Computed values

Calculations on tetragonal Mg2CdZnO4 [P-42m, No. 111] with MGGAC yield an effective mass of electrons of 0.28 m0. Calculations on orthorhombic ordered Ta2.5Nb1.5Pt [Amm2, No. 38] with r²SCAN+D3(BJ) yield a DOS within ~0.4 eV of EF of 0.975 states/eV per atom and a ΔH_mix relative to Ta4Pt (Fmmm) and Nb4Pt (Fmmm) of 1.489 meV/atom. Calculations on BiSbTe2S [P2/m] with rVV10 yield a K0 of 34 GPa. With GGA-PBEsol, we obtain for hexagonal CaMg3 [P63/mmc, No. 194] a mean atomic volume of 26.3 Å^3/atom. Calculations on orthorhombic RbTlGeCl5Br [Imm2, No. 44] with r²SCAN (remark: doubtful) yield a directionally averaged hole effective mass (harmonic mean) of 1.341 m0. With SCAN, we obtain for cubic ScCu5 [F-43m, No. 216] a DOS within ~0.2 eV of EF of 0.582 states/eV per atom. Calculations on orthorhombic Si4C3Ge [Pmm2, No. 25] ((001) plane strained biaxially by +1%) with PET-MAD-S 1.6 (machine-learned potential) yield a lowest optical phonon frequency at Γ (imaginary shown as negative) of 164.2 1/cm. With GGA-PBEsol, we obtain for triclinic ordered PtI0.5Br1.5 [P1, No. 1] ((001) plane strained biaxially by -2%) (remark: doubtful) a static dielectric constant of 9.7. Calculations on tetragonal Hf5Co3 [P4/mmm, No. 123] with GGA-PBEsol yield a mean atomic volume of 16.6 Å^3/atom. With LDA, we obtain for cubic Mo2Rh [Fd-3m, No. 227] a DOS within ~0.2 eV of EF of 0.682 states/eV per atom. Calculations on rhombohedral Sr3VPO8 [R3m, No. 160] with HISS yield a K0 of 94 GPa. Calculations on tetragonal Ba3Sc2Cu2O5S2 [I4/mmm, No. 139] (uniaxial strain ε = -1.5% along [001]) with GGA-PBEsol yield a mean atomic volume of 16.0 Å^3/atom.